First-principles data

With r2SCAN+rVV10, we obtain for the 193Ir Mössbauer spectrum of SrCaIrZn in R3m an Ir isomer shift relative to Ir metal of 1.48 mm/s.
With r2SCAN+rVV10, we obtain for the Mössbauer signal from 193Ir nuclei in IrO(Se2O5)(SeO3) in Cc, no. 9 an Ir isomer shift relative to Ir metal of 0.27 mm/s.
With DFT-r2SCAN, we obtain for the Mössbauer signal from 193Ir nuclei in Ca4MgIr in C2/c, no. 15 an Ir isomer shift relative to Ir metal of 1.63 mm/s.
Calculations on the Mössbauer signal from 193Ir nuclei in Ni4IrPt4 in I4/mmm, no. 139 with DFT-r2SCAN yield an Ir isomer shift relative to Ir metal of 0.48 mm/s.
Calculations on the Mössbauer signal from 193Ir nuclei in MgTiIrGa in F-43m, no. 216 with DFT-r2SCAN yield an Ir isomer shift relative to Ir metal of 1.24 mm/s and a Mössbauer quadrupole splitting of iridium of 0.00 mm/s.
Calculations on the Mössbauer signal from 193Ir nuclei in Rh3IrIn4 in P4/mmm, no. 123 with DFT-r2SCAN yield an Ir isomer shift relative to Ir metal of -1.50 mm/s.
Calculations on the Mössbauer signal from 193Ir nuclei in Sc2IrAl in P4/mmm, no. 123 with DFT-r2SCAN yield an Ir isomer shift relative to Ir metal of 1.39 mm/s.
With DFT-r2SCAN, we obtain for the Mössbauer signal from 193Ir nuclei in Fe14RhIr in P4/mmm, no. 123 an Ir isomer shift relative to Ir metal of 0.91 mm/s.
Calculations on the Mössbauer signal from 193Ir nuclei in TiNiIrGa in I-4m2, no. 119 with DFT-r2SCAN yield an Ir isomer shift relative to Ir metal of 0.60 mm/s.
Calculations on the Mössbauer signal from 193Ir nuclei in LaIrGa5 in P4/mmm, no. 123 with DFT-r2SCAN yield an Ir isomer shift relative to Ir metal of 0.00 mm/s.
With DFT-r2SCAN, we obtain for the Mössbauer signal from 193Ir nuclei in Mg8Ir2Pd in Immm, no. 71 an Ir isomer shift relative to Ir metal of 1.06 mm/s.
Calculations on the Mössbauer signal from 193Ir nuclei in LaRh2IrGa4 in R-3m, no. 166 with DFT-r2SCAN yield an Ir isomer shift relative to Ir metal of -1.08 mm/s.
With DFT-r2SCAN, we obtain for the Mössbauer signal from 193Ir nuclei in LaGd2Mg3Ir2Pt in Amm2, no. 38 an Ir isomer shift relative to Ir metal of 2.29 mm/s.
With DFT-r2SCAN, we obtain for the 193Ir Mössbauer spectrum of LiBa3RuIrO9 in P63mc an Ir isomer shift relative to Ir metal of 0.83 mm/s.
With DFT-r2SCAN, we obtain for the 193Ir Mössbauer spectrum of ScNiIrZn in Pmmm an Ir isomer shift relative to Ir metal of 0.53 mm/s.
Calculations on the Mössbauer signal from 193Ir nuclei in Co5Ni4Ir in P1, no. 1 with DFT-r2SCAN yield an Ir isomer shift relative to Ir metal of 1.11 mm/s.